With HSE06 on r2SCAN+rVV10 geometries, we obtain for perovskite (CaTiO₃)_8 containing 4 Ca-site Ba and 4 Ti-site Zr (one quasi-random cell, stress-free) (remark: not checked against measurements; the perovskite cell's tilts and polarity may come from its cation order) a formation energy relative to 0.5 perovskite CaTiO₃ + 0.5 perovskite BaZrO₃ of 271.1 meV per formula unit.